1. ordered InP$_{0.2}$As$_{0.8}$ [R3m, rhombohedral]: PET-OMAD-S (machine-learned potential) formation energy from the elements -0.2 eV/atom
2. La2YTaO7 [Cmmm]: DFT-r2SCAN (remark: doubtful: it includes the strain energy of another functional's geometry) formation energy from the elements -3.6 eV/atom
3. tungsten titanium silicide (WTiSi$_2$) [Pmc2$_1$, orthorhombic]: LAK (remark: doubtful: it includes the strain energy of another functional's geometry) formation energy from the elements -0.3 eV/atom
4. BaMgSeTe [R3m]: SevenNet-l3i5+D3(BJ) (machine-learned potential) formation energy from the elements -1.4 eV/atom